formula  symmetry  functional  remark  energy relative to the composition-weighted average of InGaSSe and InGaSTe in their P-6m2 forms [meV atom⁻¹]
In2Ga2S2TeSe  P31m  HSE06  doubtful: it includes the strain energy of another functional's geometry  -1.908